- ZnO, K-for-Zn substitution, defect charge -1, conc. 1E20 cm-3, temp. 300 K, relaxation-time approx., w/o free-carrier scattering: HSE06 (partly with r²SCAN force constants) + T-matrix and Boltzmann transport (remark: the same calculation in r2SCAN missed its lab check on dopants that give free carriers; the defect's scattering is probably a little low) frequency at which the cumulative κ_L reaches 50% of its total 1.8 THz, cutoff phonon mean free path for 50% accumulation of κ_lat 120 nm
- rutile SnO₂, Se-for-O substitution, RTA at T = 300 K, 1×10²⁰ cm⁻³ neutral defects, Se displaced from the lattice site after relaxation: PBEsol (partly with r²SCAN force constants) + T-matrix and Boltzmann transport (remark: the same calculation in r2SCAN missed its lab check) frequency at which the cumulative κ_L reaches 50% of its total 2.5 THz, cutoff phonon mean free path for 50% accumulation of κ_lat 50 nm
- bixbyite In₂O₃, B-for-O substitution, q = +5, B relaxed off-site to a vacancy–interstitial-like geometry, no electron–phonon scattering, defect density 1e20 cm⁻³, T = 300 K, relaxation time approximation: r²SCAN + T-matrix and Boltzmann transport (remark: this method missed its lab check on dopants that give free carriers; the defect's scattering is probably a little low) frequency at which the cumulative κ_L reaches 50% of its total 1.2 THz, cutoff phonon mean free path for 50% accumulation of κ_lat 160 nm
- MgO, vanadium-for-Mg substitution, defect charge +1, spin moment 2 μ_B, concentration 1·10²⁰ cm⁻³, RTA solution at T = 300 K, neglecting scattering by free electrons and holes: r²SCAN + T-matrix and Boltzmann transport (remark: this method missed its lab check on dopants that give free carriers; the defect's scattering is probably a little low; leaves out scattering by the defect's spin or reorientation) frequency at which the cumulative κ_L reaches 50% of its total 6.2 THz, cutoff phonon mean free path for 50% accumulation of κ_lat 37 nm
- Ge, interstitial B atom, defect charge -1, conc. 1E20 cm-3, temp. 300 K, relaxation-time approx., w/o free-carrier scattering: HSE06 (partly with r²SCAN force constants) + T-matrix and Boltzmann transport (remark: the same calculation in r2SCAN missed its lab check on dopants that give free carriers; rough, as its electronic state depends on the k-points) frequency at which the cumulative κ_L reaches 50% of its total 0.86 THz, cutoff phonon mean free path for 50% accumulation of κ_lat 980 nm
- baddeleyite-type HfO₂, Ni-for-Hf substitution, defect charge -2, spin moment 2 μ_B, concentration 1·10²⁰ cm⁻³, RTA solution at T = 300 K, neglecting scattering by free electrons and holes: PBEsol (partly with r²SCAN force constants) + T-matrix and Boltzmann transport (remark: the same calculation in r2SCAN missed its lab check on dopants that give free carriers; the defect's scattering is probably a little low; leaves out scattering by the defect's spin or reorientation; the host's anharmonic force constants fit less well than usual) frequency at which the cumulative κ_L reaches 50% of its total 2.1 THz, cutoff phonon mean free path for 50% accumulation of κ_lat 36 nm
- wurtzite AlN [P63mc], Cr on Al's site, charge -1, 4 unpaired electrons, no free-carrier scattering, 1e20 defects/cm³, 300 K, relaxation-time approximation: PBEsol (partly with r²SCAN force constants) + T-matrix and Boltzmann transport (remark: the same calculation in r2SCAN missed its lab check on dopants that give free carriers; the defect's scattering is probably a little low; leaves out scattering by the defect's spin or reorientation; sensitive to a small gap between the defect's levels) frequency at which the cumulative κ_L reaches 50% of its total 5.9 THz, cutoff phonon mean free path for 50% accumulation of κ_lat 68 nm
- ZnInGaO₄ [R3m], Sr-for-Zn substitution, chemically ordered cell with 1 × 10²⁰ neutral defects per cm³, at 300 K within the relaxation time approximation: PBEsol (partly with r²SCAN force constants) + T-matrix and Boltzmann transport (remark: the same calculation in r2SCAN missed its lab check; the real, disordered material conducts heat much less well) frequency at which the cumulative κ_L reaches 50% of its total 1.4 THz, cutoff phonon mean free path for 50% accumulation of κ_lat 120 nm
- rutile GeO₂, W-for-Ge substitution, 1 × 10²⁰ cm⁻³ defects in the +1 charge state, 1 unpaired electron each, at 300 K in the relaxation time approximation, excluding scattering by free carriers: PBEsol (partly with r²SCAN force constants) + T-matrix and Boltzmann transport (remark: the same calculation in r2SCAN missed its lab check on dopants that give free carriers; the defect's scattering is probably a little low; leaves out scattering by the defect's spin or reorientation) frequency at which the cumulative κ_L reaches 50% of its total 3.9 THz, cutoff phonon mean free path for 50% accumulation of κ_lat 42 nm
- diamond cubic Si [Fd-3m], interstitial Ru, neutral, 2 unpaired electrons, 1e20 defects/cm³, 300 K, relaxation-time approximation: PBEsol (partly with r²SCAN force constants) + T-matrix and Boltzmann transport (remark: the same calculation in r2SCAN missed its lab check; leaves out scattering by the defect's spin or reorientation; from a small supercell, whose images affect the defect strongly) frequency at which the cumulative κ_L reaches 50% of its total 1.3 THz, cutoff phonon mean free path for 50% accumulation of κ_lat 1200 nm
- α-Al₂O₃ [R3̄c], vanadium-for-Al substitution, RTA at 300 K, 1×10^20 uncharged defects per cm³, each with 2 unpaired electrons: HSE06 (partly with r²SCAN force constants) + T-matrix and Boltzmann transport (remark: the same calculation in r2SCAN missed its lab check; leaves out scattering by the defect's spin or reorientation) frequency at which the cumulative κ_L reaches 50% of its total 4.6 THz, cutoff phonon mean free path for 50% accumulation of κ_lat 53 nm
- 4H-SiC [P6₃mc], Ir-for-C substitution, polytype 4H, site C(k), defect charge -1, Ir off-site after relaxation, defect density 1e20 cm^-3, scattering by free carriers excluded, temperature 300 K, relaxation-time approx.: HSE06 (partly with r²SCAN force constants) + T-matrix and Boltzmann transport (remark: the same calculation in r2SCAN missed its lab check on dopants that give free carriers; the defect's scattering is probably a little low; from a small supercell, whose images affect the defect strongly) frequency at which the cumulative κ_L reaches 50% of its total 4.7 THz, cutoff phonon mean free path for 50% accumulation of κ_lat 110 nm
- GaP, interstitial As atom, defect charge -1, conc. 1E20 cm-3, temp. 300 K, relaxation-time approx., w/o free-carrier scattering: HSE06 (partly with r²SCAN force constants) + T-matrix and Boltzmann transport (remark: the same calculation in r2SCAN missed its lab check on dopants that give free carriers; the defect's scattering is probably a little low; from a small supercell, whose images affect the defect strongly) frequency at which the cumulative κ_L reaches 50% of its total 1.2 THz, cutoff phonon mean free path for 50% accumulation of κ_lat 290 nm